DFT results

According to MACE-MPA-0 (machine-learned potential), a (101)-oriented surface of tetragonal Ir₄Rh₃ (space group I4/mmm) (slab thickness = 8.0 Å) has a surface energy of 2.8 J/m².
According to HSE06, the (010) surface of SrCaHgP2 (space group Cmc21) (8.3 Å film) has a surface energy of 0.8 J/m².